crystal, space group, functional, result
K2RuO2Cl4, I4/mmm, r2SCAN, volume 23.6 Å³ per atom
SnCdTe2, P3m1, HSEsol, theoretical band gap 0.62 eV